Calculated properties

- Cr1 Fe2 O6 Zn1 [R3]: PBEsol net spin moment 0.40 Bohr magnetons per atom
- Ca1 H1 Mg1 P1 [R-3m]: MACE-MPA-0+D3(BJ) (machine-learned potential) (remark: without LO-TO splitting) top zone-centre optical mode 1136 cm-1
- C1 La1 Si2 V2 [P4/mmm], keeping the LaW2Si2C lattice: vdW-DF-cx average DOS within approximately ±0.2 eV of the Fermi level 0.747 states/eV per atom
- CaLiGe [P63/mmc], on the lattice of CaZnGe: LDA average DOS within approximately ±0.2 eV of the Fermi level 0.890 states/eV per atom
- ordered V3Sn0.5Ge0.5 [Pm-3]: HSE06 bulk elastic modulus 196 GPa
- Co1 Ni2 Ru1 [Imm2]: PBEsol formation enthalpy 0.13 eV atom⁻¹
- ordered Sn0.75Ge0.25Te [P2/c], -1.5% [001] uniaxial strain: HSE06 lowest photon energy hν with α ≥ 10 μm⁻¹ 0.888 eV, reflectance R at λ = 589 nm 73.54 %, 589 nm refractive index 4.059, optical constant k at λ = 589 nm 5.980, 193 nm refractive index 1.361, optical constant k at λ = 193 nm 1.690
- Al2 Co4 Ge1 Si3 [Cm], under 15 GPa pressure: PBEsol average DOS within approximately ±0.2 eV of the Fermi level 0.272 states/eV per atom
- Ge1 S6 Sn2 [R-3]: optPBE-vdW formation enthalpy -0.43 eV atom⁻¹
- Pt2 Re2 Se5 Te3 [P3m1]: rev-vdW-DF2 (remark: doubtful: the run may have ended in a false, metastable or unconverged electronic or spin state) largest atomic spin magnetic moment 0.000 μB
- Al4 Hf1 Sc1 [F-43m]: HSE06 (remark: doubtful: it includes the strain energy of another functional's geometry) formation enthalpy -0.51 eV atom⁻¹
- Fe2 Ni6 Pd1 [C2/m]: PBEsol atomic volume 11.1 Å³/atom
- Pd3 Pt3 W2 [C222]: PBEsol+SOC average DOS within approximately ±0.2 eV of the Fermi level 0.650 states/eV per atom
- C2H8MnN2O4Te2 [P2_1/c], under 8 GPa pressure: PBEsol+SOC net spin moment 0.26 Bohr magnetons per atom
- Ge3SnSe2Te2 [P4mm], +0.8% uniaxial strain along [110]: HSE06 theoretical energy gap 0.59 eV
- Hg3 S1 Te4 Zn2 [R3m]: r2SCAN theoretical density 6.876 g/cm^3, average nearest-neighbour interatomic distance 2.680 Å, a 4.416 Å, c 54.71 Å, avg. NN distance at the Hg site (4 neighbors) 2.777 Å